Calculated properties

Compound; Symmetry; Method; Result
rhombohedral Cu2RhBa2; R-3m, rhombohedral; PBEsol; frequency of the lowest Γ-point optical mode (negative values denote imaginary frequencies) 25.32 cm^-1
cubic TiMg6O8; Fm-3m, cubic; LDA; "frequency of the lowest Γ-point optical mode (negative values denote imaginary frequencies) 197.7 cm^-1; direction-averaged optical dielectric constant 3.553; orientationally averaged refractive index in the long-wavelength limit 1.885; optical anisotropy Δn (ne − no) 0.000"